Calculated properties

Ba2 F6 O1 V1 (Cc) by PBE+U -> a-axis length 11.57 Å, unit-cell edge length b 9.391 Å, lattice constant c 7.202 Å, conventional-cell β 125.9 °
Ag1 Cs4 Li1 O8 V2 (Cm), ε_[100] = +3%, uniaxial by PBEsol -> a-axis length 12.74 Å, unit-cell edge length b 5.975 Å, lattice constant c 8.214 Å, mass density 4.655 g/cc, average nearest-neighbour interatomic distance 2.082 Å, shortest Li–neighbor distance in the first coordination shell 1.935 Å
ordered Ba0.5Ca0.5Cd2Sb2 (P2/m) by PBE -> a-axis length 7.916 Å, unit-cell edge length b 4.807 Å, lattice constant c 8.271 Å, mass density 5.878 g/cc, average nearest-neighbour interatomic distance 3.000 Å, conventional-cell β 90.24 °
Ge1 O7 Sc2 Si1 (Cm), -0.8% equibiaxial strain in (001) by PBEsol -> a-axis length 6.411 Å, unit-cell edge length b 8.536 Å, lattice constant c 4.853 Å, mass density 3.868 g/cc, average nearest-neighbour interatomic distance 1.750 Å, shortest Si–neighbor distance in the first coordination shell 1.605 Å